First-principles data

Calculations on ordered Si0.5Ge0.25Sn0.25 (P-4m2) (under biaxial strain of -0.5% in the (110) plane) with PBEsol yield a softest optical mode frequency at q = 0 (negative if unstable) of 69.09 cm⁻¹.
Calculations on NaNbSe2 (P63/mmc) with PBEsol yield a softest optical mode frequency at q = 0 (negative if unstable) of 39.61 cm⁻¹.
Calculations on Ruddlesden-Popper strontium orthotitanate (I4/mmm) (under biaxial strain of -0.75% in the (100) plane) with rigid-ion Morse (force field) yield a softest optical mode frequency at q = 0 (negative if unstable) of 109.5 cm⁻¹.
Calculations on Hf2O8TiZr (P-42m) (+1.5% biaxial (001) strain at constant perpendicular cell length) with PET-OMat-S (machine-learned potential) yield a softest optical mode frequency at q = 0 (negative if unstable) of 82.28 cm⁻¹.
Calculations on Bi2CS (Cm) with SevenNet-l3i5 (machine-learned potential) (remark: doubtful: this method may have relaxed the cell to another structure than the given one) yield a softest optical mode frequency at q = 0 (negative if unstable) of 67.42 cm⁻¹.
Calculations on PbSi7 (Amm2) with PBEsol yield a softest optical mode frequency at q = 0 (negative if unstable) of 33.41 cm⁻¹.
Calculations on ordered W0.5Mo0.5Se2 (P-6m2) (under biaxial strain of +1.2% in the (0001) plane) with PBE+D3(BJ) yield a softest optical mode frequency at q = 0 (negative if unstable) of 27.50 cm⁻¹.
With SevenNet-0 (machine-learned potential), we obtain for CdMg3Te6Zn2 (Pm) a softest optical mode frequency at q = 0 (negative if unstable) of 31.98 cm⁻¹.
With PET-OMat-S (machine-learned potential), we obtain for Cd3SSeTe (P3m1) a softest optical mode frequency at q = 0 (negative if unstable) of 21.21 cm⁻¹.
Calculations on Li2MgSn (Fm-3m) with PBE yield a softest optical mode frequency at q = 0 (negative if unstable) of 136.0 cm⁻¹.
With PBEsol, we obtain for Al2O6ScY (P21/c) a softest optical mode frequency at q = 0 (negative if unstable) of -106.5 cm⁻¹.
With GFN1-xTB (tight binding), we obtain for ordered Si0.5Ge0.5 (P-6m2) (uniaxially strained by +0.8% along [11-20]) a softest optical mode frequency at q = 0 (negative if unstable) of 47.43 cm⁻¹.
Calculations on beta-molybdenum disilicide with PBEsol yield a softest optical mode frequency at q = 0 (negative if unstable) of 192.7 cm⁻¹.
With PBE, we obtain for B20 cobalt monosilicide (P213) (under biaxial strain of +0.5% in the (111) plane) a softest optical mode frequency at q = 0 (negative if unstable) of 183.8 cm⁻¹.
With PBE, we obtain for A15 Nb3Pt (Pm-3n) a softest optical mode frequency at q = 0 (negative if unstable) of 67.48 cm⁻¹.
With MACE-MPA-0 (machine-learned potential), we obtain for WCo3PtNi3 (P-4m2) a softest optical mode frequency at q = 0 (negative if unstable) of 98.99 cm⁻¹.
With SevenNet-0 (machine-learned potential), we obtain for N3Sc2Y (C2/m) a softest optical mode frequency at q = 0 (negative if unstable) of 132.6 cm⁻¹.
Calculations on TlAgI2 (P4/mmm) with MACE-MPA-0 (machine-learned potential) yield a softest optical mode frequency at q = 0 (negative if unstable) of -38.75 cm⁻¹.
With PET-OMat-S (machine-learned potential), we obtain for O8V3Zr (P-4m2) a softest optical mode frequency at q = 0 (negative if unstable) of -278.4 cm⁻¹.
With PET-OMat-S (machine-learned potential), we obtain for ordered GeS0.75Se0.25 (Cmmm) a softest optical mode frequency at q = 0 (negative if unstable) of -129.6 cm⁻¹.
Calculations on La2O2Se (P-3m1) with PBEsol yield a softest optical mode frequency at q = 0 (negative if unstable) of 104.9 cm⁻¹.
Calculations on CdHgSSe (R3m) (ε = -1.5% along [0001], all other strain components zero) with r2SCAN yield a softest optical mode frequency at q = 0 (negative if unstable) of 23.37 cm⁻¹.
With SevenNet-0 (machine-learned potential), we obtain for magnesium phosphide (Pn-3m) (under biaxial strain of +1.5% in the (111) plane) a softest optical mode frequency at q = 0 (negative if unstable) of 74.87 cm⁻¹.
Calculations on CMo2N2Nb (P-6m2) with PET-OMat-S (machine-learned potential) yield a softest optical mode frequency at q = 0 (negative if unstable) of 161.3 cm⁻¹.